First-principles data

Calculations on the (10-2) facet of AsN3Sn (space group P21) with DFT-r2SCAN (remark: may be polar) yield a surface energy of 0.79 J/m2.
With DFT-r2SCAN, we obtain for the (12-34) facet of AgGa2Sc3 (space group P-3m1) a surface energy of 1.40 J/m2.
Calculations on the (061) facet of Ba2GaTe5Y (space group Cmc21) with r²SCAN+rVV10 (remark: perhaps lowered by a distortion) yield a surface energy of 0.59 J/m2.
With r²SCAN+rVV10, we obtain for the (011) facet of In5Sb3SnTe (space group C2221) a surface energy of 0.52 J/m2.
With r²SCAN+rVV10, we obtain for the (212) facet of GaPt2Zn (space group P4/mmm) a surface energy of 1.53 J/m2.
With DFT-r2SCAN, we obtain for the (20-21) facet of AuLuS2 (space group P63/mmc) (remark: may be polar) a surface energy of 0.64 J/m2.
With DFT-r2SCAN, we obtain for the (110) facet of ordered Ga0.75Al0.25N (space group Pmn21) a surface energy of 1.98 J/m2.
With DFT-r2SCAN, we obtain for the (221) facet of AuCu3-type In3Y a surface energy of 0.84 J/m2.
With r²SCAN+rVV10, we obtain for the (131) surface of LaAg2Sb2 (space group Cmcm) a surface energy of 0.93 J/m2.
Calculations on the (210) facet of gamma-Ge3N4 (space group Fd-3m) with DFT-r2SCAN yield a surface energy of 2.18 J/m2.
Calculations on the (001) facet of MgMnO4Ti (space group Imma) with DFT-r2SCAN yield a surface energy of 0.92 J/m2.
With DFT-r2SCAN, we obtain for the (11-21) surface of Pr3Co13B2 (space group P6/mmm) a surface energy of 1.85 J/m2.
Calculations on the (11-20) facet of Cd3In2Se6 (space group R3) with r²SCAN+rVV10 yield a surface energy of 0.46 J/m2.
With DFT-r2SCAN, we obtain for the (20-21) facet of BiLi3S3 (space group P-31m) a surface energy of 0.35 J/m2.
Calculations on the (10-11) surface of Ba2Mn2Bi2O (space group P63/mmc) with r²SCAN+rVV10 yield a surface energy of 0.85 J/m2.
With DFT-r2SCAN, we obtain for the (0001) facet of C3GaNb4 (space group P63/mmc) a surface energy of 2.34 J/m2.
Calculations on the (10-11) surface of NaZn4As3 (space group R-3m) with r²SCAN+rVV10 yield a surface energy of 0.62 J/m2.
With DFT-r2SCAN, we obtain for the (001) surface of K2Te3O7 (space group P-1) a surface energy of 0.22 J/m2.
With DFT-r2SCAN, we obtain for the (10-2) facet of KVO2(SeO4)·H2O (space group P21/c) a surface energy of 0.29 J/m2.
With DFT-r2SCAN, we obtain for the (100) facet of CaCuSi2 (space group Cmcm) a surface energy of 0.96 J/m2.
Calculations on the (010) facet of β-C2NiO4 with r²SCAN+U yield a surface energy of 0.38 J/m2.
Calculations on the (102) facet of O9Ta3Y (space group P21/m) with DFT-r2SCAN yield a surface energy of 1.07 J/m2.
With DFT-r2SCAN, we obtain for the (2-1-12) facet of Mg7Tl2 (space group P-31m) a surface energy of 0.59 J/m2.
With DFT-r2SCAN, we obtain for the (11-1) facet of Nb2Si4V3 (space group P21/c) a surface energy of 2.11 J/m2.